DFT results

Ti$_{3}$Al in Pm$\bar{3}$m, cubic, in the Ti$_{3}$In lattice / revTPSS / DOS within ~0.2 eV of E$_{F}$ 1.080 states/eV per atom